First-principles data

Task: estimate the r2SCAN on HSE06 geometries result for Sc_Ga–Zn_Ga in wurtzite GaN (P63mc, hexagonal) (charge 0, spin 1/2, about Cs symmetry, nucleus: Zn with 4 N at 1.97 to 2.22 Å, part of the defect, 2.22 Å from the atom with the most spin) (remark: the isotropic part lacks core polarization).
Answer: isotropic hyperfine coupling constant of ⁶⁷Zn -34.9 MHz and ⁶⁷Zn dipolar hyperfine coupling T (A∥ = a_iso + 2T) 6.27 MHz